[r2SCAN] Li3YCu8 (No. 160): magnetic moment per atom = 0.00 μB/atom
[r2SCAN] PbY2O2 (I4/mmm): enthalpy of formation = -2.80 eV per atom
[r2SCAN+D4] HfTa2Te6 (No. 162): crystallographic density Dx = 8.41 g/cm^3, E_hull (compound itself excluded from the hull) = 50 meV per atom, DOS at the Fermi level = 0.57 per eV per atom
[r2SCAN+rVV10] SiS2 (P63mc), (0001) surface: semilocal EA = 5.15 eV, ionization energy (IE) calculated with a semilocal XC functional = 6.67 eV
[HSE06] Li4ZrTiN4 (No. 164): computed energy band gap = 2.15 eV
[r2SCAN+U] CoCrO4 (Cmcm): largest atom-resolved magnetic moment = 2.58 μ_B, spontaneous magnetization = 0.00 T, lowest energy among non-FM spin configurations, referenced to FM = -6 meV per magnetic atom
[r2SCAN] Ca2PtCu (20-1) surface (No. 11): surface energy σ = 0.71 J/m²
[r2SCAN] Zr27PTe26 (10-10) surface (No. 187): surface energy σ = 1.17 J/m²
[HSE06] Mg2NbN3 (No. 15): computed energy band gap = 2.31 eV
[DD-r2SCANH with spin-orbit coupling] LaZn3As3 (No. 62): Eg^dir − Eg (DD-r2SCANH) = 0.17 eV
[r2SCAN] Ba2Mg7 (R-3m): enthalpy of formation = -0.07 eV per atom
[RPA, on RPBE's structures] La3Pd2Cu3 (10-10) surface (No. 189), sites: 1 (remark: relaxed again to an a axis 8% longer than its try's): RPA adsorption energy of H = -0.60 eV
[r2SCAN] FeIr5 (Cmmm): elastic shear modulus = 191 GPa, Young's modulus = 479 GPa
[r2SCAN] L12 Fe3Ge: crystallographic density Dx = 8.13 g/cm^3, E_hull (compound itself excluded from the hull) = -18 meV per atom, cohesive energy Ec = 4.54 eV per atom, DOS at the Fermi level = 0.35 per eV per atom
[HSE06] Zr3O3N2 (No. 63): magnetic moment per atom = 0.00 μB/atom
[DD-RSH-CAM with spin-orbit coupling] LiYS2 (R-3m): computed DD-RSH-CAM Eg(min. direct) − Eg(fundamental) = 1.16 eV
[r2SCAN] Ta2SiC (No. 194), dilute Cr dopant: Cr solution energy E_sol = 0.37 eV, enthalpy of dissolution per Cr atom at saturation = 0.72 eV, change in crystal volume on incorporating a single chromium impurity = -4.2 Å^3
[r2SCAN+U] MnGe(BO3)2 (No. 148): largest atom-resolved magnetic moment = 4.33 μ_B, spontaneous magnetization = 0.00 T, lowest energy among non-FM spin configurations, referenced to FM = -1 meV per magnetic atom
[r2SCAN+rVV10] lithium thioindate (No. 166): computed energy band gap = 2.13 eV [measured: LiInS2 (Pna21): band gap 3.56 eV (298 K)]
[the study of adsorption in HSE06+D4 (starting from r2SCAN's structures)] Hf3Zr5N8 (01-12) surface (No. 166) (remark: on one of two sides that nearly tie): H adsorption energy (HSE06+D4) = -0.44 eV, N adsorption energy (HSE06+D4) = 0.41 eV, hydrogen adsorption energy minus nitrogen adsorption energy using HSE06 with the D4 dispersion correction = -0.86 eV
[PBEsol] Ti3B3N (Cmcm), compare: mixture: Eg (PBEsol) = 0.00 eV
[r2SCAN+U] YCoO3 (Pnma), (112) surface, on: cation (remark: with the H2O and NH3 split): cation-site adsorption energy of H2O relative to that of NH3 = -0.73 eV
[PBEsol] Ti6ZnSb (Pm-3), (210) surface: surface energy σ = 1.94 J/m²
[r2SCAN+rVV10] chalcopyrite MgSnAs2 (I-42d): magnetic moment per atom = 0.00 μB/atom